DFT results

- NbCo$_{3}$ (space group I4/mmm), at a pressure of 6 GPa: optPBE-vdW magnetic moment per atom 0.4 Bohr magnetons per atom [experimental value: NbCo3 (C15, Fd-3m) at ambient pressure: saturation moment per atom 0.128 μB]
- MnNi5 (space group P-62m), -1.5% biaxial strain in the (0001) plane: HSE12s magnetic moment per atom 1.6 Bohr magnetons per atom
- Cd$_{2}$WVN$_{4}$ (space group P$\bar{6}$m2): DFT (LDA) magnetic moment per atom 0.0 Bohr magnetons per atom
- MnPd$_{7}$ (space group R$\bar{3}$m): DFT-PBEsol magnetic moment per atom 0.0 Bohr magnetons per atom
- GdYIn$_{2}$Al$_{4}$ (space group P4/mmm): LDA+U magnetic moment per atom 0.9 Bohr magnetons per atom
- IrCoF6 (space group P-3): GAM magnetic moment per atom 0.4 Bohr magnetons per atom
- Sr$_{2}$Ni$_{4}$Si$_{3}$ (space group I$\bar{4}$m2): DFT-PBEsol magnetic moment per atom 0.1 Bohr magnetons per atom
- Co$_{5}$GaC$_{2}$ (space group Immm), +0.5% equibiaxial strain in (001): DFT-PBEsol magnetic moment per atom 0.0 Bohr magnetons per atom
- MnFe$_{2}$Co$_{3}$ (space group C2/m): hybrid DFT (HSE06) magnetic moment per atom 2.5 Bohr magnetons per atom
- MnFeZrGe2 (space group I-4m2, tetragonal), at p = 3 GPa: DFT (r2SCAN) magnetic moment per atom 1.0 Bohr magnetons per atom
- V$_{2}$Sn$_{3}$Te$_{10}$ (space group C2/m): rVV10 magnetic moment per atom 0.1 Bohr magnetons per atom
- MnFeCo2Ni (space group Fmm2), -2.4% biaxial strain in the (001) plane: DFT (r2SCAN) magnetic moment per atom 1.7 Bohr magnetons per atom
- IrCo$_{2}$Ni$_{2}$Al$_{5}$ (space group R3m): hybrid DFT (HSE06) magnetic moment per atom 0.3 Bohr magnetons per atom
- CsTlVF$_{2}$Br$_{4}$ (space group I$\bar{4}$m2): DFT-PBEsol magnetic moment per atom 0.1 Bohr magnetons per atom
- MnCo$_{2}$Pb (space group Fm$\bar{3}$m): WC magnetic moment per atom 1.3 Bohr magnetons per atom
- C$_{12}$H$_{12}$Br$_{2}$Cl$_{2}$CuN$_{2}$ (space group P$\bar{1}$), +3% (001) biaxial strain, out-of-plane dimension fixed: r²SCAN+D4 magnetic moment per atom 0.0 Bohr magnetons per atom
- Ba$_{3}$Mn$_{2}$O$_{7}$ (space group Imm2): MVS magnetic moment per atom 0.5 Bohr magnetons per atom
- CoCuP (space group F$\bar{4}$3m), lattice fixed to that of CoCuAs: r²SCAN+rVV10 magnetic moment per atom 0.5 Bohr magnetons per atom
- Gd$_{3}$In$_{3}$Si (space group Imm2): DFT (r2SCAN) magnetic moment per atom 3.3 Bohr magnetons per atom
- PtCoCu$_{6}$ (space group P4/mmm), +0.8% equibiaxial strain in (001): DFT (LDA) magnetic moment per atom 0.2 Bohr magnetons per atom
- CrRuIrGa (space group R3m), -2% [1$\bar{1}$00] uniaxial strain: HSEsol magnetic moment per atom 0.0 Bohr magnetons per atom
- RuK2F6 (space group P-3m1): HSE12s magnetic moment per atom 0.2 Bohr magnetons per atom
- Ta$_{2}$W$_{2}$Co (space group I4/mmm): hybrid DFT (HSE06) (remark: not the ground state) magnetic moment per atom 0.4 Bohr magnetons per atom
- CrWN2 (space group Cm), -2.25% biaxial strain in the (001) plane, other dimensions held: TM magnetic moment per atom 0.0 Bohr magnetons per atom